Calculated properties

Compound & System & Theory & Remark & Result \\
\hline
amorphous In-Zn oxide (In:Zn = 5:1) & In atom (bonded to 5 O at 2.11 to 2.20 Å), defect-free, quenched sample 3 & HSE06 on r2SCAN geometries & such values missed their lab check, which had only other elements; a learned potential made the glass & C_Q (e²qQ/h) of ¹¹⁵In 150 MHz \\
a-InZnO (In:Zn = 2:1) & In atom (bonded to 5 O at 2.08 to 2.25 Å), melt-quench model no. 6, without defects & HSE06 on r2SCAN geometries & such values missed their lab check, which had only other elements; a learned potential made the glass; the sign means little, as η is near 1 & C_Q (e²qQ/h) of ¹¹⁵In 232 MHz \\
amorphous In-Ga oxide (In:Ga = 2:1) & In atom (bonded to 5 O; 3.63 Å from the defect) at interstitial H (charge -1; as H on metal; nearest metals In at 1.8 Å, Ga at 2.5 Å, Ga at 2.8 Å, Ga at 2.9 Å and Ga at 3.0 Å) & LAK on r2SCAN geometries & such values missed their lab check, which had only other elements; a learned potential made the glass; usually not the lowest form at this charge; includes a lasting rearrangement of the glass & C_Q (e²qQ/h) of ¹¹⁵In 205 MHz \\
In$_{2}$O$_{3}$ with an amorphous structure & In atom (bonded to 6 O; 2.61 Å from the defect) at interstitial H (charge -1; as a hydroxyl; nearest metals In at 2.5 Å, In at 2.6 Å, In at 2.7 Å, In at 2.9 Å and In at 3.0 Å) & r2SCAN & such values missed their lab check, which had only other elements; a learned potential made the glass; it may ionize in a larger cell; metals trap two of the electrons, and in HSE06 such forms are almost never as stable as charge +1 & C_Q (e²qQ/h) of ¹¹⁵In -138 MHz; asymmetry parameter of the nuclear quadrupole interaction 0.89 \\
a-InGaO (In:Ga = 3:1) & In atom (bonded to 5 O at 2.01 to 2.34 Å), melt-quench model no. 5, without defects & HSE06 on r2SCAN geometries & such values missed their lab check, which had only other elements; a learned potential made the glass & C_Q (e²qQ/h) of ¹¹⁵In -363 MHz \\